Formula & Space group & Case & Functional & Half the trace of the surface stress tensor (tensile positive) [N/m] \\
\hline
gamma-LiIO$_3$(100) surface & - & Li-terminated, with O beneath & DFT (r2SCAN) & -0.7 \\
orthorhombic Cs$_2$Zn(N$_3$)$_4$(100) surface & Pca2$_1$, #29 & Cs-terminated, with 3 N beneath & DFT (r2SCAN) & 0.1 \\
tetragonal Pr$_2$BiO$_2$(001) surface & I4/mmm, #139 & terminated by half a plane of Bi, with Pr beneath & DFT (r2SCAN) & -0.5 \\
tetragonal MnCo$_2$Ga$_3$(103) surface & P4/mmm, #123 & MnCoGa$_2$-terminated, with CoGa beneath & DFT (r2SCAN) & 2.1 \\